[ωB97M-V/SMD//B3LYP-D4 with no outer waters] aqueous [Ru(C3H2O4)2(OH)(H2O)]²⁻, octahedral, doublet, ligand bound by 4 carboxyl O; ligand, in any protonation state: malonate: smallest Wiberg index between ruthenium and a coordinated carboxyl oxygen = 0.35, WBI_max for Ru–O(carboxyl) = 0.41, Ru–OH Wiberg bond index = 0.65, Ru–O(H2O) WBI = 0.26